Simulation summary

According to MS-B86bl, a neutral sulfur vacancy (V_S) in In2Pd3S2 (No. 166) (28-site supercell) has a density of states within about 0.4 eV of the Fermi level of 0.438 states/eV per atom.
At the AM05 level, platinum substituting for ruthenium (Pt_Ru) in RuO2 (No. 205) (on 1 of 8 sublattice sites) (remark: doubtful: it includes the strain energy of another functional's geometry) shows a substitution energy of 1.46 eV.
At the SOGGA11 level, silver substituting for indium (Ag_In) (next to 4 Au, 3 Sb and 3 Sn) in SnIn3Au4Sb4 (No. 8) (on 1 of 9 sublattice sites) (remark: doubtful: it includes the strain energy of another functional's geometry) shows a substitution energy of -0.03 eV.
According to r2SCAN, NiK2Cl5 (No. 107) has a shear modulus (Hill average) of 6.07 GPa, a Young's modulus (Hill average) of 16.19 GPa, an elastic constant C11 of 26.04 GPa, an elastic constant C12 of 11.54 GPa, an elastic constant C13 of 13.07 GPa and an elastic constant C33 of 20.40 GPa.
According to HSE06, TiNi6Ga (P4/mmm) has a volume of 11.2 Å³ per atom.
According to r2SCAN, the (100) surface of Nb3B4 (No. 71) (6.3 Å thin film) has a mean distance to the nearest neighbour of 2.030 Å, a distance between the film's outermost nuclei of 4.652 Å and a shortest distance between two atoms of 1.760 Å.
At the LDA level, a neutral interstitial hydrogen atom (H_i) in hcp Cd (No. 194) (36-atom host supercell, chemical potentials taken from the elemental phases) (remark: doubtful: it includes the strain energy of another functional's geometry) shows a formation energy of 0.67 eV.
At the r2SCAN level, niobium substituting for tin (Nb_Sn) in wurtz-stannite SnCdAg2S4 (on 1 of 4 sublattice sites) shows a lattice constant a of 8.067 Å, a lattice constant b of 7.165 Å, a lattice constant c of 6.765 Å, a mean distance from the doped site to its 4 nearest neighbours of 2.346 Å and a change in volume per atom of -0.627 %.
At the HSEsol+SOC level, the (100) surface of MoPt2 (Immm) (6.9 Å film) shows a density of states within about 0.2 eV of the Fermi level of 0.600 states/eV per atom.
At the HSE06 level, Rh4YCe3P4 (No. 5) shows a calculated band gap of 0.00 eV.
At the HSE06 level, the (010) surface of Pt6Rh2Ru (No. 12) (5.8 Å thin film) (remark: doubtful: it includes the strain energy of another functional's geometry) shows a surface energy of 2.33 J/m².
According to HSE06, Cd substituting for Lu in LuCuPbSe3 (Cmcm) (1 in 6) (remark: doubtful: it includes the strain energy of another functional's geometry) has a substitution energy of 4.83 eV.
According to r2SCAN, Y6Si2SbTe3 (No. 2) has a lattice constant a of 4.280 Å, a lattice constant b of 8.681 Å and a lattice constant c of 9.663 Å.
At the HSE06 level, the (100) surface of K3NiO2 (P42/mnm) (6.0 Å film) shows a calculated band gap of 1.23 eV.
At the LDA level, an isolated sheet of TiS2 (No. 12) (layer count 2) shows a density of states within about 0.2 eV of the Fermi level of 0.177 states/eV per atom.
At the HSE06 level, neutral antisite silver on the lanthanum sublattice (Ag_La) in AgLaSrSe3 (No. 12) (36-site supercell) shows a calculated widest gap near the Fermi level of 1.223 eV and a calculated gap between filled and empty levels of 0.127 eV.